| Formula | Space group | Method | Result |
|---|---|---|---|
| Pd6ZnSb2 | P-62m | r2SCAN | mean Bader basin volume V_Bader of Pd 17.0 Å³; mean Bader basin volume V_Bader of Zn 10.9 Å³; mean Bader basin volume V_Bader of Sb 17.5 Å³ |
| CaSb10O10S6 | C2/c, #15 | r2SCAN | mean Bader basin volume V_Bader of Ca 11.7 Å³; mean Bader basin volume V_Bader of Sb 23.2 Å³; mean Bader basin volume V_Bader of O 14.4 Å³; mean Bader basin volume V_Bader of S 28.6 Å³ |
| K2ScP2S7 | P-1, #2 | r²SCAN+rVV10 | mean Bader basin volume V_Bader of K 21.9 Å³; mean Bader basin volume V_Bader of Sc 10.6 Å³; mean Bader basin volume V_Bader of P 10.4 Å³; mean Bader basin volume V_Bader of S 30.6 Å³ |
| Ta3V8Al | R3m, #160 | r2SCAN | mean Bader basin volume V_Bader of Ta 18.2 Å³; mean Bader basin volume V_Bader of V 13.4 Å³; mean Bader basin volume V_Bader of Al 15.2 Å³ |
| Tl2ThI4Br2 | C2/m, #12 | r²SCAN+rVV10 | mean Bader basin volume V_Bader of Tl 35.7 Å³; mean Bader basin volume V_Bader of Th 22.0 Å³; mean Bader basin volume V_Bader of I 48.0 Å³; mean Bader basin volume V_Bader of Br 40.2 Å³ |
| CeRu4P12 | Im-3 | r2SCAN | mean Bader basin volume V_Bader of Ce 18.6 Å³; mean Bader basin volume V_Bader of Ru 14.9 Å³; mean Bader basin volume V_Bader of P 15.3 Å³ |
| Cs4PaU3S12 | Im-3m | r²SCAN+rVV10 | mean Bader basin volume V_Bader of Cs 34.6 Å³; mean Bader basin volume V_Bader of Pa 18.6 Å³; mean Bader basin volume V_Bader of U 18.4 Å³; mean Bader basin volume V_Bader of S 30.1 Å³ |
| BaPd2Zn | Pmmn, #59 | r2SCAN | mean Bader basin volume V_Bader of Ba 28.5 Å³; mean Bader basin volume V_Bader of Pd 23.9 Å³; mean Bader basin volume V_Bader of Zn 17.6 Å³ |
| LaPtIn3 | I4mm, #107 | r2SCAN | mean Bader basin volume V_Bader of La 24.7 Å³; mean Bader basin volume V_Bader of Pt 27.7 Å³; mean Bader basin volume V_Bader of In 24.0 Å³ |
| Nb5AlSb2 | I4/mcm, #140 | r2SCAN | mean Bader basin volume V_Bader of Nb 17.0 Å³; mean Bader basin volume V_Bader of Al 14.9 Å³; mean Bader basin volume V_Bader of Sb 23.5 Å³ |
| MnRhSn | P6_3/mmc, #194 | r2SCAN | mean Bader basin volume V_Bader of Mn 12.4 Å³; mean Bader basin volume V_Bader of Rh 19.4 Å³; mean Bader basin volume V_Bader of Sn 18.0 Å³ |
| ScRu6As4 | P-6m2, #187 | r2SCAN | mean Bader basin volume V_Bader of Sc 11.3 Å³; mean Bader basin volume V_Bader of Ru 15.7 Å³; mean Bader basin volume V_Bader of As 15.0 Å³ |
| C10H12N2O4Zn | P2/c | r²SCAN+rVV10 | mean Bader basin volume V_Bader of N 12.3 Å³; mean Bader basin volume V_Bader of H 5.0 Å³; mean Bader basin volume V_Bader of Zn 11.4 Å³; mean Bader basin volume V_Bader of C 8.8 Å³; mean Bader basin volume V_Bader of O 16.9 Å³ |
| CaAg2 | Cmcm, #63 | r2SCAN | mean Bader basin volume V_Bader of Ca 15.1 Å³; mean Bader basin volume V_Bader of Ag 26.6 Å³ |
| InGa8 | I4/mmm | r2SCAN | mean Bader basin volume V_Bader of In 21.1 Å³; mean Bader basin volume V_Bader of Ga 18.5 Å³ |
| Tb3Co2Ge3 | Cmcm, #63 | r2SCAN | mean Bader basin volume V_Bader of Tb 17.6 Å³; mean Bader basin volume V_Bader of Co 16.3 Å³; mean Bader basin volume V_Bader of Ge 22.7 Å³ |
| RhSi4P4 | P1, #1 | r2SCAN | mean Bader basin volume V_Bader of Rh 18.3 Å³; mean Bader basin volume V_Bader of Si 10.5 Å³; mean Bader basin volume V_Bader of P 23.1 Å³ |
| CaIrZnSn | Cmc2_1, #36 | r2SCAN | mean Bader basin volume V_Bader of Ca 13.7 Å³; mean Bader basin volume V_Bader of Ir 26.4 Å³; mean Bader basin volume V_Bader of Zn 16.8 Å³; mean Bader basin volume V_Bader of Sn 24.9 Å³ |
| Ca2ZnBiSb | Pmmn | r²SCAN+rVV10 | mean Bader basin volume V_Bader of Ca 15.3 Å³; mean Bader basin volume V_Bader of Zn 20.3 Å³; mean Bader basin volume V_Bader of Bi 45.1 Å³; mean Bader basin volume V_Bader of Sb 47.2 Å³ |
| Ir2AgGa2 | P4/mbm, #127 | r2SCAN | mean Bader basin volume V_Bader of Ir 18.8 Å³; mean Bader basin volume V_Bader of Ag 16.4 Å³; mean Bader basin volume V_Bader of Ga 11.1 Å³ |
| MoRu2Zn | Fm-3m | r2SCAN | mean Bader basin volume V_Bader of Mo 13.1 Å³; mean Bader basin volume V_Bader of Ru 16.1 Å³; mean Bader basin volume V_Bader of Zn 10.6 Å³ |
| Mg2Al | Cmcm, #63 | r2SCAN | mean Bader basin volume V_Bader of Mg 10.7 Å³; mean Bader basin volume V_Bader of Al 32.7 Å³ |
| nickel selenate (NiSeO4) | Pmn2_1, #31 | r²SCAN+U | mean Bader basin volume V_Bader of Ni 9.2 Å³; mean Bader basin volume V_Bader of Se 7.9 Å³; mean Bader basin volume V_Bader of O 12.8 Å³ |
| LaPtIn | Pnma, #62 | r2SCAN | mean Bader basin volume V_Bader of La 22.1 Å³; mean Bader basin volume V_Bader of Pt 28.2 Å³; mean Bader basin volume V_Bader of In 21.5 Å³ |
| ErWO4Br | P-1, #2 | r2SCAN | mean Bader basin volume V_Bader of Er 13.2 Å³; mean Bader basin volume V_Bader of W 11.0 Å³; mean Bader basin volume V_Bader of O 15.8 Å³; mean Bader basin volume V_Bader of Br 35.0 Å³ |
| K2Na3OsO6 | C2/m | r2SCAN | mean Bader basin volume V_Bader of K 18.1 Å³; mean Bader basin volume V_Bader of Na 9.1 Å³; mean Bader basin volume V_Bader of Os 9.7 Å³; mean Bader basin volume V_Bader of O 16.4 Å³ |
| CaRhPtGa2 | I-4m2, #119 | r2SCAN | mean Bader basin volume V_Bader of Ca 13.7 Å³; mean Bader basin volume V_Bader of Rh 20.6 Å³; mean Bader basin volume V_Bader of Pt 23.8 Å³; mean Bader basin volume V_Bader of Ga 16.6 Å³ |
| BaNb2O3(AsO4)2 | R-3m, #166 | r2SCAN | mean Bader basin volume V_Bader of Ba 24.8 Å³; mean Bader basin volume V_Bader of Nb 8.9 Å³; mean Bader basin volume V_Bader of As 7.9 Å³; mean Bader basin volume V_Bader of O 16.5 Å³ |
| SrAu2In5 | Immm, #71 | r2SCAN | mean Bader basin volume V_Bader of Sr 21.3 Å³; mean Bader basin volume V_Bader of Au 28.3 Å³; mean Bader basin volume V_Bader of In 24.1 Å³ |
| MnRhSnO6 | P42nm | r²SCAN+U | mean Bader basin volume V_Bader of Mn 6.9 Å³; mean Bader basin volume V_Bader of Rh 10.8 Å³; mean Bader basin volume V_Bader of Sn 9.6 Å³; mean Bader basin volume V_Bader of O 11.4 Å³ |
| SrRh2O4 | Pnma | r2SCAN | mean Bader basin volume V_Bader of Sr 14.2 Å³; mean Bader basin volume V_Bader of Rh 12.1 Å³; mean Bader basin volume V_Bader of O 10.5 Å³ |
| CaCr4C4 | I4/m, #87 | r2SCAN | mean Bader basin volume V_Bader of Ca 11.3 Å³; mean Bader basin volume V_Bader of Cr 9.3 Å³; mean Bader basin volume V_Bader of C 12.2 Å³ |